Simulation summary

compound & space group & method & remark & incompressibility [GPa] \\
\hline
orthorhombic AuRhScZn & Pmmm & PBEsol & - & 151 \\
cubic AlMoNiTi & F-43m & PET-OMat-S (machine-learned potential) & - & 155 \\
tetragonal Cu4Li2Pt & I4/mmm & MACE-MPA-0 (machine-learned potential) & - & 86 \\
rhombohedral Al2GeMgO6 & R3 & PBEsol & - & 211 \\
SrCo2Al9 & P6/mmm & PBEsol & - & 89 \\
orthorhombic Ag2AlGeSr & Imm2 & PBEsol & - & 70 \\
monoclinic C4Mo3Nb5 & Cm & PET-MAD-S 1.6 (machine-learned potential) & - & 226 \\
tetragonal Cu3W2Zn & P4/mmm & PET-OMat-S (machine-learned potential) & - & 175 \\
hexagonal Ba2CuGe2Zn & P-6m2 & PET-OMAD-S (machine-learned potential) & - & 45 \\
monoclinic GaSb3Se4Te2 & Cm & PET-OMAD-S+D3(BJ) (machine-learned potential) & doubtful: this method may have relaxed the cell to another structure than the given one & 51 \\
orthorhombic AsB4N2P & Pmm2 & PBEsol & - & 218 \\
CrMn2Ga & Fm-3m & SOGGA & doubtful & 228 \\